| Crystal | lab value | Functional | Formation energy [eV/atom] |
|---|---|---|---|
| rhombohedral aluminium carbide | formation enthalpy = -209 kJ/mol (298 K) | SevenNet-0 (machine-learned potential) | -0.15 |